Task: estimate the HSE06 + SOC result for electrons in Cs4KLiGa2F12 (R-3m).
Answer: Seebeck coefficient S at room temperature and doping concentration 1e+18 cm⁻³ -396 μV/K, Seebeck coefficient S at room temperature and doping concentration 1e+19 cm⁻³ -206 μV/K and Seebeck coefficient S at room temperature and doping concentration 1e+20 cm⁻³ -65 μV/K

Q: What does HSE06 + SOC give for electrons in AgNbTeO6 (P-31c)?
A: The Seebeck coefficient S at room temperature and doping concentration 1e+18 cm⁻³ is -515 μV/K, the Seebeck coefficient S at room temperature and doping concentration 1e+19 cm⁻³ is -320 μV/K, the Seebeck coefficient S at room temperature and doping concentration 1e+20 cm⁻³ is -149 μV/K and the Seebeck coefficient S at room temperature and doping concentration 1e+21 cm⁻³ is -30 μV/K.

Q: What does r2SCAN + SOC give for conduction electrons in Ba3CaBi2O9 (P-3m1) (remark: The undoped crystal's own electrons and holes change the coefficient by 10 μV/K or more up to 10¹⁸ per cm³ at 600 K and up to 10¹⁹ at 900 K, and the second set's often at heavier doping and lower temperature too. Those values hang on the gap, and on giving electrons and holes the same relaxation time. r2SCAN usually makes a gap too narrow. HSE06 gives these bands a gap of 1.38 eV)?
A: The Seebeck coefficient S at room temperature and doping concentration 1e+18 cm⁻³ is -311 μV/K, the Seebeck coefficient S at room temperature and doping concentration 1e+19 cm⁻³ is -135 μV/K and the Seebeck coefficient S at room temperature and doping concentration 1e+20 cm⁻³ is -38 μV/K.

Q: What does HSE06 + SOC give for holes in PtGe2Te2Se2 (C2/m)?
A: The Seebeck coefficient S at room temperature and doping concentration 1e+18 cm⁻³ is 524 μV/K, the Seebeck coefficient S at room temperature and doping concentration 1e+19 cm⁻³ is 327 μV/K, the Seebeck coefficient S at room temperature and doping concentration 1e+20 cm⁻³ is 141 μV/K and the Seebeck coefficient S at room temperature and doping concentration 1e+21 cm⁻³ is 30 μV/K.

Q: What does r2SCAN + SOC give for electrons in Pb2O(SeO4) (C2/m)?
A: The Seebeck coefficient S at room temperature and doping concentration 1e+18 cm⁻³ is -488 μV/K, the Seebeck coefficient S at room temperature and doping concentration 1e+19 cm⁻³ is -291 μV/K, the Seebeck coefficient S at room temperature and doping concentration 1e+20 cm⁻³ is -114 μV/K and the Seebeck coefficient S at room temperature and doping concentration 1e+21 cm⁻³ is -28 μV/K.

Task: estimate the HSE06 + SOC result for electrons in CdZnTe2 (P3m1).
Answer: Seebeck coefficient S at room temperature and doping concentration 1e+18 cm⁻³ -220 μV/K, Seebeck coefficient S at room temperature and doping concentration 1e+19 cm⁻³ -75 μV/K and Seebeck coefficient S at room temperature and doping concentration 1e+20 cm⁻³ -22 μV/K

Task: estimate the r2SCAN + SOC result for conduction electrons in Ni2In-type calcium hydride (P63/mmc) (remark: The undoped crystal's own electrons and holes change the coefficient by 10 μV/K or more up to 10¹⁸ per cm³ at 900 K, and the second set's often at heavier doping and lower temperature too. Those values hang on the gap, and on giving electrons and holes the same relaxation time. r2SCAN usually makes a gap too narrow. HSE06 gives these bands a gap of 1.50 eV).
Answer: Seebeck coefficient S at room temperature and doping concentration 1e+18 cm⁻³ -531 μV/K, Seebeck coefficient S at room temperature and doping concentration 1e+19 cm⁻³ -334 μV/K, Seebeck coefficient S at room temperature and doping concentration 1e+20 cm⁻³ -152 μV/K and Seebeck coefficient S at room temperature and doping concentration 1e+21 cm⁻³ -41 μV/K

Task: estimate the HSE06 + SOC result for holes in Ir3Ge7 (Im-3m).
Answer: Seebeck coefficient S at room temperature and doping concentration 1e+18 cm⁻³ 35 μV/K, Seebeck coefficient S at room temperature and doping concentration 1e+19 cm⁻³ 36 μV/K, Seebeck coefficient S at room temperature and doping concentration 1e+20 cm⁻³ 40 μV/K and Seebeck coefficient S at room temperature and doping concentration 1e+21 cm⁻³ 27 μV/K

Q: What does r2SCAN + SOC give for conduction electrons in chalcopyrite-type zinc tin antimonide (remark: The undoped crystal's own electrons and holes change the coefficient by 10 μV/K or more up to 10¹⁹ per cm³ at 600 K and up to 10¹⁹ at 900 K, and the second set's often at heavier doping and lower temperature too. Those values hang on the gap, and on giving electrons and holes the same relaxation time. r2SCAN usually makes a gap too narrow)?
A: The Seebeck coefficient S at room temperature and doping concentration 1e+18 cm⁻³ is -163 μV/K, the Seebeck coefficient S at room temperature and doping concentration 1e+19 cm⁻³ is -160 μV/K and the Seebeck coefficient S at room temperature and doping concentration 1e+20 cm⁻³ is -83 μV/K.

Q: What does HSE06 + SOC give for holes in SrPdF6 (R-3) (remark: The holes are so heavy that they may hop rather than move in bands, which the calculation assumes)?
A: The Seebeck coefficient S at room temperature and doping concentration 1e+18 cm⁻³ is 809 μV/K, the Seebeck coefficient S at room temperature and doping concentration 1e+19 cm⁻³ is 611 μV/K, the Seebeck coefficient S at room temperature and doping concentration 1e+20 cm⁻³ is 413 μV/K and the Seebeck coefficient S at room temperature and doping concentration 1e+21 cm⁻³ is 216 μV/K.

Q: What does r2SCAN + SOC give for conduction electrons in Ba2Zn2P2O (C2/m)?
A: The Seebeck coefficient S at room temperature and doping concentration 1e+18 cm⁻³ is -384 μV/K, the Seebeck coefficient S at room temperature and doping concentration 1e+19 cm⁻³ is -195 μV/K and the Seebeck coefficient S at room temperature and doping concentration 1e+20 cm⁻³ is -60 μV/K.

Q: What does r2SCAN + SOC give for electrons in CdZnTeSe (R3m)?
A: The Seebeck coefficient S at room temperature and doping concentration 1e+18 cm⁻³ is -217 μV/K, the Seebeck coefficient S at room temperature and doping concentration 1e+19 cm⁻³ is -74 μV/K and the Seebeck coefficient S at room temperature and doping concentration 1e+20 cm⁻³ is -22 μV/K.

Task: estimate the r2SCAN + SOC result for holes in C7H7CaNO6 (C2/c) (remark: The holes are so heavy that they may hop rather than move in bands, which the calculation assumes).
Answer: Seebeck coefficient S at room temperature and doping concentration 1e+18 cm⁻³ 737 μV/K, Seebeck coefficient S at room temperature and doping concentration 1e+19 cm⁻³ 539 μV/K, Seebeck coefficient S at room temperature and doping concentration 1e+20 cm⁻³ 340 μV/K and Seebeck coefficient S at room temperature and doping concentration 1e+21 cm⁻³ 142 μV/K

Q: What does r2SCAN + SOC give for holes in Y3TaO7 (P-1)?
A: The Seebeck coefficient S at room temperature and doping concentration 1e+18 cm⁻³ is 690 μV/K, the Seebeck coefficient S at room temperature and doping concentration 1e+19 cm⁻³ is 492 μV/K, the Seebeck coefficient S at room temperature and doping concentration 1e+20 cm⁻³ is 297 μV/K and the Seebeck coefficient S at room temperature and doping concentration 1e+21 cm⁻³ is 123 μV/K.

Task: estimate the r2SCAN + SOC result for conduction electrons in CdInSbS (R3m) (remark: The undoped crystal's own electrons and holes change the coefficient by 10 μV/K or more up to 10¹⁹ per cm³ at 300 K, up to 10¹⁹ at 600 K and up to 10²⁰ at 900 K, and the second set's often at heavier doping and lower temperature too. Those values, of which some even have their sign reversed, hang on the gap, and on giving electrons and holes the same relaxation time. r2SCAN usually makes a gap too narrow. HSE06 gives these bands a gap of 0.04 eV).
Answer: Seebeck coefficient S at room temperature and doping concentration 1e+18 cm⁻³ 25 μV/K, Seebeck coefficient S at room temperature and doping concentration 1e+19 cm⁻³ -95 μV/K and Seebeck coefficient S at room temperature and doping concentration 1e+20 cm⁻³ -33 μV/K

Q: What does r2SCAN + SOC give for holes in sulvanite-type copper tantalum selenide?
A: The Seebeck coefficient S at room temperature and doping concentration 1e+18 cm⁻³ is 557 μV/K, the Seebeck coefficient S at room temperature and doping concentration 1e+19 cm⁻³ is 362 μV/K, the Seebeck coefficient S at room temperature and doping concentration 1e+20 cm⁻³ is 184 μV/K and the Seebeck coefficient S at room temperature and doping concentration 1e+21 cm⁻³ is 66 μV/K.

Task: estimate the r2SCAN + SOC result for electrons in Sn3GeTe4 (R3m) (remark: The undoped crystal's own electrons and holes change the coefficient by 10 μV/K or more up to 10¹⁸ per cm³ at 300 K, up to 10¹⁹ at 600 K and up to 10²⁰ at 900 K, and the second set's often at heavier doping and lower temperature too. Those values, of which some even have their sign reversed, hang on the gap, and on giving electrons and holes the same relaxation time. r2SCAN usually makes a gap too narrow. HSE06 gives these bands a gap of 0.17 eV).
Answer: Seebeck coefficient S at room temperature and doping concentration 1e+18 cm⁻³ -210 μV/K, Seebeck coefficient S at room temperature and doping concentration 1e+19 cm⁻³ -154 μV/K, Seebeck coefficient S at room temperature and doping concentration 1e+20 cm⁻³ -93 μV/K and Seebeck coefficient S at room temperature and doping concentration 1e+21 cm⁻³ -50 μV/K

Task: estimate the r2SCAN + SOC result for holes in CsCa(CO3)F (P-62m) (remark: The holes are so heavy that they may hop rather than move in bands, which the calculation assumes).
Answer: Seebeck coefficient S at room temperature and doping concentration 1e+18 cm⁻³ 690 μV/K, Seebeck coefficient S at room temperature and doping concentration 1e+19 cm⁻³ 492 μV/K, Seebeck coefficient S at room temperature and doping concentration 1e+20 cm⁻³ 294 μV/K and Seebeck coefficient S at room temperature and doping concentration 1e+21 cm⁻³ 101 μV/K

Q: What does r2SCAN + SOC give for holes in triclinic calcium arsenate fluoride apatite (remark: The holes are so heavy that they may hop rather than move in bands, which the calculation assumes)?
A: The Seebeck coefficient S at room temperature and doping concentration 1e+18 cm⁻³ is 766 μV/K, the Seebeck coefficient S at room temperature and doping concentration 1e+19 cm⁻³ is 568 μV/K, the Seebeck coefficient S at room temperature and doping concentration 1e+20 cm⁻³ is 371 μV/K and the Seebeck coefficient S at room temperature and doping concentration 1e+21 cm⁻³ is 185 μV/K.

Task: estimate the HSE06 + SOC result for holes in CdAlSbTe (R3m).
Answer: Seebeck coefficient S at room temperature and doping concentration 1e+18 cm⁻³ 356 μV/K, Seebeck coefficient S at room temperature and doping concentration 1e+19 cm⁻³ 184 μV/K, Seebeck coefficient S at room temperature and doping concentration 1e+20 cm⁻³ 92 μV/K and Seebeck coefficient S at room temperature and doping concentration 1e+21 cm⁻³ 27 μV/K

Task: estimate the r2SCAN + SOC result for electrons in Ca3Si2P4 (P21/c) (remark: The undoped crystal's own electrons and holes change the coefficient by 10 μV/K or more up to 10¹⁸ per cm³ at 900 K, and the second set's often at heavier doping and lower temperature too. Those values hang on the gap, and on giving electrons and holes the same relaxation time. r2SCAN usually makes a gap too narrow. HSE06 gives these bands a gap of 1.52 eV).
Answer: Seebeck coefficient S at room temperature and doping concentration 1e+18 cm⁻³ -538 μV/K, Seebeck coefficient S at room temperature and doping concentration 1e+19 cm⁻³ -341 μV/K, Seebeck coefficient S at room temperature and doping concentration 1e+20 cm⁻³ -154 μV/K and Seebeck coefficient S at room temperature and doping concentration 1e+21 cm⁻³ -39 μV/K

Q: What does r2SCAN + SOC give for holes in Ca2SeS (R-3m)?
A: The Seebeck coefficient S at room temperature and doping concentration 1e+18 cm⁻³ is 450 μV/K, the Seebeck coefficient S at room temperature and doping concentration 1e+19 cm⁻³ is 261 μV/K, the Seebeck coefficient S at room temperature and doping concentration 1e+20 cm⁻³ is 122 μV/K and the Seebeck coefficient S at room temperature and doping concentration 1e+21 cm⁻³ is 41 μV/K.

Task: estimate the r2SCAN + SOC result for holes in La2OTe2 (Ibam) (remark: The undoped crystal's own electrons and holes change the coefficient by 10 μV/K or more up to 10¹⁸ per cm³ at 600 K and up to 10¹⁹ at 900 K, and the second set's often at heavier doping and lower temperature too. Those values, of which some even have their sign reversed, hang on the gap, and on giving electrons and holes the same relaxation time. r2SCAN usually makes a gap too narrow. HSE06 gives these bands a gap of 0.59 eV).
Answer: Seebeck coefficient S at room temperature and doping concentration 1e+18 cm⁻³ 398 μV/K, Seebeck coefficient S at room temperature and doping concentration 1e+19 cm⁻³ 209 μV/K, Seebeck coefficient S at room temperature and doping concentration 1e+20 cm⁻³ 71 μV/K and Seebeck coefficient S at room temperature and doping concentration 1e+21 cm⁻³ 29 μV/K

Task: estimate the r2SCAN + SOC result for electrons in Ba2CaP2 (P21/c).
Answer: Seebeck coefficient S at room temperature and doping concentration 1e+18 cm⁻³ -562 μV/K, Seebeck coefficient S at room temperature and doping concentration 1e+19 cm⁻³ -364 μV/K, Seebeck coefficient S at room temperature and doping concentration 1e+20 cm⁻³ -172 μV/K and Seebeck coefficient S at room temperature and doping concentration 1e+21 cm⁻³ -38 μV/K